DFT results

Formula & Symmetry & Functional & Remark & Highest Γ-point phonon frequency [cm-1] \\
\hline
NiPS & P2$_{1}$/c, #14 & MACE-MPA-0 (machine-learned potential) & without LO-TO splitting & 363 \\
CdHg$_{4}$S$_{2}$Se$_{3}$ & Imm2, #44 & DFT (PBEsol) & without LO-TO splitting & 251 \\
Hf2TiSe6 & P-31m & rVV10 & without LO-TO splitting & 230 \\
Mg2ScPd2 & P-3m1 & DFT (PBEsol) & without LO-TO splitting & 279 \\
Sr5Se4Te & I4/m & DFT (PBEsol) & without LO-TO splitting & 170 \\
CaAg$_{4}$Zn$_{2}$ & I4/mmm, #139 & DFT (PBEsol) & without LO-TO splitting & 198 \\
In$_{4}$GaP$_{4}$As & I-4m2, #119 & DFT (PBEsol) & without LO-TO splitting & 334 \\
Ti$_{2}$HfMoC$_{4}$ & C2/m, #12 & DFT (PBEsol) & without LO-TO splitting & 715 \\
MnPt$_{5}$ & Cmmm, #65 & PET-OMat-S (machine-learned potential) & without LO-TO splitting & 199 \\
Zr2Ni2Au & P4/mbm & EAM (force field) & doubtful: it relaxed to a cell whose proportions differ from the given one's by over 8%; without LO-TO splitting & 275 \\
LaAt3 & Cmcm & DFT-LDA & without LO-TO splitting & 139 \\
Hf2Mn3Ge & P63/mmc & SevenNet-0 (machine-learned potential) & without LO-TO splitting & 290 \\
RhCo$_{2}$Ni & P3m1, #156 & DFT (PBEsol) & without LO-TO splitting & 304 \\
WPt$_{5}$Cu$_{4}$ & P4/mmm, #123 & EAM (force field) & without LO-TO splitting & 234 \\
Fe$_{2}$NiGa & I4/mmm, #139 & PET-OMat-S (machine-learned potential) & without LO-TO splitting & 277 \\
GaAl$_{4}$As$_{2}$Sb$_{3}$ & I-4m2, #119 & DFT (PBEsol) & without LO-TO splitting & 352 \\
AsSBr & P2$_{1}$/m, #11 & PET-OMAD-S+D3(BJ) (machine-learned potential) & without LO-TO splitting & 334 \\
CaPt2AlSi & P4/nmm & PET-OMat-S (machine-learned potential) & without LO-TO splitting & 359 \\
Mg3Y3PdCu2 & P-62m & DFT (PBEsol) & without LO-TO splitting & 288 \\
SrLa$_{5}$Au$_{6}$ & Cmmm, #65 & MACE-MPA-0 (machine-learned potential) & without LO-TO splitting & 104 \\
ScIn$_{2}$AlN$_{4}$ & I-4, #82 & DFT (PBEsol) & without LO-TO splitting & 649 \\
Ca$_{2}$Pd$_{4}$InSn & P-3m1, #164 & DFT (PBEsol) & without LO-TO splitting & 218 \\
TiNi$_{2}$ & P6$_{3}$/mmc, #194 & DFT (PBEsol) & without LO-TO splitting & 404 \\
TiRhCu & I4mm & PET-OMat-S (machine-learned potential) & without LO-TO splitting & 237 \\
Fe$_{8}$Al$_{3}$ & R-3m, #166 & EAM (force field) & without LO-TO splitting & 353 \\
TaPd$_{5}$Al$_{4}$ & P4/mmm, #123 & PET-OMat-S (machine-learned potential) & without LO-TO splitting & 293 \\
Mn$_{3}$CoSi & P2$_{1}$3, #198 & PET-OMat-S (machine-learned potential) & without LO-TO splitting & 382 \\
Ti2VGe2 & P4/mbm & DFT (PBEsol) & without LO-TO splitting & 343 \\
TiNbSi$_{4}$ & C2/m, #12 & PET-OMAD-S (machine-learned potential) & without LO-TO splitting & 462 \\
CuMnBiSe$_{3}$ & P2$_{1}$/m, #11 & DFT (PBEsol) & not the ground state; without LO-TO splitting & 211 \\
Zr$_{2}$TiNi & P4mm, #99 & MACE-MPA-0 (machine-learned potential) & without LO-TO splitting & 203 \\
TiTaWRu & P4mm, #99 & PET-MAD-S 1.6 (machine-learned potential) & without LO-TO splitting & 291 \\